{"formula": "AgLaSrSe3", "sg": "C2/m", "case": "+0.75% biaxial strain in the (010) plane", "xc": "HSE06", "volume [Å3/atom]": 28.5}
{"formula": "YSc3N2", "sg": "P63/mmc", "xc": "r²SCAN", "volume [Å3/atom]": 16.9}
{"formula": "rock-salt HfN", "sg": "Fm-3m", "xc": "vdW-DF", "electronic density of states near the Fermi level (within about 0.2 eV) [states/eV per atom]": 0.321, "Fermi velocity averaged over the Fermi surface [10⁵ m/s]": 10.50}
{"formula": "chalcopyrite CdSiAs2", "case": "-2.25% biaxial strain in the (100) plane", "xc": "HSE06", "electron band mass [m_0]": 0.10}
{"formula": "Rh4NiCu", "sg": "P3m1", "case": "-2.4% uniaxial strain along [0001]", "xc": "GGA-PBEsol", "volume [Å3/atom]": 12.7}
{"formula": "Pb4S2SeTe", "sg": "R-3m", "case": "R-3m order with 40% unlike pairs", "xc": "GGA-PBEsol", "calculated energy gap [eV]": 0.31}
{"formula": "Li6AsP", "sg": "P-6m2", "xc": "BEEF-vdW", "ΔH_f [eV atom⁻¹]": -0.72}
{"formula": "SiH4", "sg": "I-43m", "case": "-2.4% biaxial strain in the (111) plane", "xc": "revPBE0", "calculated direct band gap [eV]": 9.166}
{"formula": "Co2TiTa", "sg": "P4/mmm", "case": "-4.5% uniaxial strain along [001]", "xc": "rSCAN", "electronic density of states near the Fermi level (within about 0.2 eV) [states/eV per atom]": 1.120, "Fermi velocity averaged over the Fermi surface [10⁵ m/s]": 3.458}
{"formula": "NiCu5Co4", "sg": "P2/m", "xc": "EV93", "electronic density of states near the Fermi level (within about 0.2 eV) [states/eV per atom]": 0.937, "electron spin polarization in an energy window around E_F [%]": -64.11, "largest local magnetic moment (spin contribution) [μ_B]": 1.771}
{"formula": "Ga3Al5Co6", "sg": "Pm", "case": "Pm order with 75% unlike pairs", "xc": "LDA", "calculated energy gap [eV]": 0.00}
{"formula": "BiScS2", "sg": "C2/c", "xc": "HSE06", "remark": "doubtful: it includes the strain energy of another functional's geometry", "ΔH_f [eV atom⁻¹]": -1.39}